Calculated properties

gaseous TeO2Br⁺, rearranged, cation of: bromodioxotellurium
functional: ωB97M-V//ωB97X-D3(BJ)
2S+1 (ground state): 1

gaseous W(CO)2(N2), name: dicarbonyl(dinitrogen)tungsten
functional: ωB97M-V//ωB97X-D3(BJ)
2S+1 (ground state): 1

gaseous CoF(CO), name: carbonylfluorocobalt
functional: ωB97M-V//ωB97X-D3(BJ)
2S+1 (ground state): 3

gaseous NiI2, name: nickel diiodide
functional: ωB97M-V//ωB97X-D3(BJ)
2S+1 (ground state): 3